formula & functional & remark & E$_{bind}$(sol–vac) [eV] & migration barrier for solute–vacancy exchange [eV] \\
\hline
Sb-doped Cu (dilute limit, −1.5 GPa, 365 °C) & DFT (PBEsol) & positive pressure is hydrostatic tension & 0.483 & 0.459 \\